Calculated properties

Calculations on Fe5In3O12 (P63/mmc) with r²SCAN+U yield a max. atomic moment of 4.06 Bohr magnetons, a saturation magnetic polarisation Js of 0.00 T and an energy gain of the FM state over the most stable alternative spin configuration of -195 meV per magnetic atom.